Within HSE, B$_{7}$N$_{5}$P$_{2}$ (R3m, rhombohedral) is found to have a density of states within about 0.4 eV of the Fermi level of 0.034 states/eV per atom. Within HSE, In$_{7}$Rh$_{4}$Y$_{3}$ (P$\bar{1}$, triclinic) is found to have a density of states within about 0.4 eV of the Fermi level of 0.440 states/eV per atom. CaPtAl (Pbcm) was studied in BEEF-vdW, where its density of states within about 0.4 eV of the Fermi level equals 0.466 states/eV per atom. The point defect $\mathrm{Ru_{Pt}}$ in fluorite-type PtSn$_{2}$ (1 out of 8) was studied in r²SCAN (remark: doubtful), where its density of states within about 0.4 eV of the Fermi level equals 0.283 states/eV per atom. The point defect $\mathrm{Pt_{Ni}}$ (site 2 of 2) in Ni$_{4}$RuSi$_{10}$ (C2/m, monoclinic) (1 out of 12) was studied in HSE, where its density of states within about 0.4 eV of the Fermi level equals 0.187 states/eV per atom. Within r2SCAN+D3(BJ)-ATM, the neutral point defect $\mathrm{V_{C}}$ (site 2 of 3) in C$_{5}$Hf$_{3}$Ta$_{2}$ (C2/m, monoclinic) (calculated in a cell of 30 atoms) is found to have a density of states within about 0.4 eV of the Fermi level of 0.230 states/eV per atom. Within HSE03, V$_{4}$WZr (F$\bar{4}$3m, cubic) is found to have a density of states within about 0.4 eV of the Fermi level of 1.056 states/eV per atom. Within SG4, ordered PtTe$_{0.125}$Se$_{0.875}$ (R3m, rhombohedral) is found to have a density of states within about 0.4 eV of the Fermi level of 0.493 states/eV per atom. Within r²SCAN, GeNi$_{2}$Zn$_{3}$ (Fd$\bar{3}$m, cubic) is found to have a density of states within about 0.4 eV of the Fermi level of 0.324 states/eV per atom. Within DFT-LDA, a vanadium dopant on a Cu site in CaCuO$_{2}$ (P4/mmm, tetragonal) (1 out of 8) is found to have a density of states within about 0.4 eV of the Fermi level of 0.230 states/eV per atom, a spin polarisation near the Fermi level of 1.80 %, a net spin moment of the cell of 0.565 μB and a largest spin moment on one atom of 0.352 μB. The point defect $\mathrm{Ta_{Zr}}$ (next to 4 Hf, 4 Zn and 4 Zr) in HfZn$_{3}$Zr$_{4}$ (P4/mmm, tetragonal) (1 out of 16) was studied in r²SCAN (remark: doubtful: the cell may not be fully relaxed), where its density of states within about 0.4 eV of the Fermi level equals 0.771 states/eV per atom. Within SG4, Ir substituting for Co in Hf2CoGe2 (Cmmm) (1 in 6) is found to have a density of states within about 0.4 eV of the Fermi level of 0.461 states/eV per atom. Within optB88-vdW, Ca$_{4}$Pd$_{3}$Zn (Pmm2, orthorhombic) is found to have a density of states within about 0.4 eV of the Fermi level of 0.459 states/eV per atom. The point defect $\mathrm{Cd_{Sn}}$ in SnY$_{4}$Zn$_{3}$ (R$\bar{3}$m, rhombohedral) (Cd doping level: 14.3%) was studied in WC, where its density of states within about 0.4 eV of the Fermi level equals 0.741 states/eV per atom. Ag$_{2}$Ba$_{2}$Mg (P4/mbm, tetragonal) was studied in r2SCAN+SOC, where its density of states within about 0.4 eV of the Fermi level equals 0.684 states/eV per atom. CaPdSi (P2$_{1}$/c, monoclinic) was studied in r²SCAN, where its density of states within about 0.4 eV of the Fermi level equals 0.357 states/eV per atom. A vanadium dopant on a Mo site (site 2 of 3) in Mo$_{5}$Ti$_{2}$ (R$\bar{3}$m, rhombohedral) (1 out of 20) was studied in r2SCAN+rVV10+SOC, where its density of states within about 0.4 eV of the Fermi level equals 0.816 states/eV per atom. Within HSE06+D3(BJ), 1T-S$_{2}$V is found to have a density of states within about 0.4 eV of the Fermi level of 0.095 states/eV per atom, a spin polarisation near the Fermi level of 64.32 % and a largest spin moment on one atom of 1.193 μB. AlGe$_{3}$Rh$_{4}$Y$_{2}$ (P$\bar{4}$m2, tetragonal) was studied in LAK, where its density of states within about 0.4 eV of the Fermi level equals 0.556 states/eV per atom. Within GGA-PBEsol, the point defect $\mathrm{Hf_{Mo}}$ in MoRuTaTi (F$\bar{4}$3m, cubic) (1 out of 8) is found to have a density of states within about 0.4 eV of the Fermi level of 0.666 states/eV per atom. Within r2SCAN+SOC, the point defect $\mathrm{Lu_{Pt}}$ in Cu3Au-type Cu$_{3}$Pt (1 out of 8) is found to have a density of states within about 0.4 eV of the Fermi level of 0.374 states/eV per atom. A neutral B interstitial in WMo2C3 (P-62m) (36-atom cell) was studied in HSE, where its density of states within about 0.4 eV of the Fermi level equals 0.112 states/eV per atom. A 2D form of Nb$_{2}$Pt$_{2}$S$_{3}$SeTe$_{4}$ was studied in r²SCAN, where its density of states within about 0.4 eV of the Fermi level equals 0.475 states/eV per atom and its energy of mixing from NbPtSe2Te2 and NbPtS2Te2 as such sheets equals 1.356 meV/atom. Within GGA-PBEsol, Ca substituting for Mo in γ-MoC (P-6m2) (1 in 18) is found to have a density of states within about 0.4 eV of the Fermi level of 0.377 states/eV per atom.